{"compound": "ScZn2Ga", "space_group": "P4/mmm", "system": "Ge substituting for Ga, 25% Ge", "method": "r2SCAN", "lattice constant a [Å]": 3.989, "lattice constant c [Å]": 4.124, "mean distance from the doped site to its 12 nearest neighbours [Å]": 2.864, "change in volume per atom [%]": -0.196}
{"compound": "Au-Bi compound AuBi", "system": "slab model of the (10-10) surface, thickness ≈ 12 Å", "method": "PBEsol", "lattice constant a [Å]": 4.575, "lattice constant b [Å]": 5.520, "mean distance to the nearest neighbour [Å]": 2.832, "height between the outermost atoms [Å]": 10.15}
{"compound": "SrPdSn3", "space_group": "I4mm", "system": "Ba substituting for Sr, 1 in 5", "method": "r2SCAN", "lattice constant a [Å]": 4.841, "lattice constant c [Å]": 11.32, "mean distance from the doped site to its 17 nearest neighbours [Å]": 3.732, "change in volume per atom [%]": 0.717}
{"compound": "YCo2SiP", "space_group": "I4mm", "system": "S substituting for P, 1 in 5", "method": "PBEsol", "lattice constant a [Å]": 3.804, "lattice constant c [Å]": 9.477, "mean distance from the doped site to its 5 nearest neighbours [Å]": 2.260, "change in volume per atom [%]": 0.206}
{"compound": "Nb-W-Al compound Nb6WAl", "space_group": "Pm-3, cubic", "system": "Cd_Al defect, site fraction 1/4", "method": "r2SCAN", "lattice constant a [Å]": 5.207, "mean distance from the doped site to its 12 nearest neighbours [Å]": 2.965, "change in volume per atom [%]": 0.659}
{"compound": "CaIrPtSi2 (calcium iridium platinum silicide)", "space_group": "P4/nmm, tetragonal", "method": "r2SCAN", "lattice constant a [Å]": 4.116, "lattice constant c [Å]": 10.03}
{"compound": "Ag-Sn compound AgSn2", "space_group": "I4/mmm, tetragonal", "method": "r2SCAN", "lattice constant a [Å]": 3.228, "lattice constant c [Å]": 13.60}
{"compound": "Ba5Cr5O14 (barium chromium oxide)", "space_group": "P-3m1, trigonal", "system": "As_O defect (2-fold site), site fraction 1/14", "method": "r2SCAN", "remark": "not the ground state", "lattice constant a [Å]": 5.750, "lattice constant c [Å]": 12.61, "mean distance from the doped site to its nearest neighbour [Å]": 2.169, "change in volume per atom [%]": 5.947}